DFT results

Crystal & Symmetry & Case & Functional & Share of the lattice thermal conductivity that is tunnelling between modes at 300 K by the Boltzmann equation in a learned potential [%] & Share of the heat-carrying phonons' scattering that is by four-phonon collisions at 300 K by the Boltzmann equation in a learned potential [%] & Free path beyond which half of the heat is carried at 300 K by the Boltzmann equation in a learned potential [nm] & Lattice thermal conductivity along a at 300 K by the Boltzmann equation in a learned potential [W/(m K)] & Lattice thermal conductivity along b at 300 K by the Boltzmann equation in a learned potential [W/(m K)] & Lattice thermal conductivity along c at 300 K by the Boltzmann equation in a learned potential [W/(m K)] & measured \\
\hline
InNbMoTe4 & Pbcm & temperature: 300 & Boltzmann equation in PET-MAD, on a structure that the potential relaxed and DFT didn't & 6.71 & 10.9 & 14.4 & 2.47 & 0.37 & 2.08 & - \\
ordered K1.5Na0.5MgSiO4 & Pca21 & temperature: 300 & Boltzmann equation in PET-MAD, on a structure that the potential relaxed and DFT didn't & 75.00 & 19.0 & 1.0 & 0.93 & 0.92 & 1.14 & - \\
lanthanum bismuthide & Fm-3m & temperature: 300, grain: 50 & Boltzmann equation in PET-MAD, on a structure that the potential relaxed and DFT didn't & 0.67 & 38.8 & 32.9 & 7.66 & 7.66 & 7.66 & - \\
BaCu2O4 & I41/a & temperature: 300 & Boltzmann equation in PET-MAD, on a structure that the potential relaxed and DFT didn't & 4.83 & 5.0 & 38.2 & 6.48 & 6.48 & 5.72 & - \\
Cs2Li2SnO4 & P-1 & temperature: 300 & Boltzmann equation in PET-MAD, on a structure that the potential relaxed and DFT didn't & 36.00 & 11.0 & 3.6 & 0.86 & 0.80 & 0.64 & - \\
SrV4O9 & P4/n & temperature: 300 & Boltzmann equation in PET-OMat, on a structure that the potential relaxed and DFT didn't & 7.10 & 7.2 & 29.4 & 5.84 & 5.84 & 2.82 & - \\
Ge2As3P & Pmm2 & temperature: 300 & Boltzmann equation in PET-MAD, on a structure that the potential relaxed and DFT didn't & 1.70 & 8.8 & 105.4 & 8.54 & 11.13 & 0.93 & - \\
Be3PoTe2 & P3m1 & temperature: 300 & Boltzmann equation in PET-MAD, on a structure that the potential relaxed and DFT didn't & 0.29 & 10.8 & 137.4 & 44.45 & 44.45 & 28.09 & - \\
HfGe2O6 & P42/mnm & temperature: 300, grain: 20 & Boltzmann equation in PET-MAD, on a structure that the potential relaxed and DFT didn't & 4.06 & 3.0 & 41.2 & 12.10 & 12.10 & 14.97 & - \\
Li2CuSb & F-43m & temperature: 300 & Boltzmann equation in PET-MAD, on a structure that the potential relaxed and DFT didn't & 4.79 & 27.0 & 14.9 & 4.55 & 4.55 & 4.55 & - \\
zinc oxide & P63mc & temperature: 300, grain: 20 & Boltzmann equation in PET-OMat, on a structure that the potential relaxed and DFT didn't & 0.25 & 14.9 & 167.0 & 45.62 & 45.62 & 41.87 & ZnO (wurtzite, P63mc): thermal conductivity = 60 W/(m K) (in the basal plane), thermal conductivity = 69 W/(m K) (along c) \\
molybdenum tetrafluoride & Fdd2 & temperature: 300 & Boltzmann equation in PET-OMat, on a structure that the potential relaxed and DFT didn't & 7.03 & 22.8 & 19.2 & 3.62 & 3.58 & 1.55 & - \\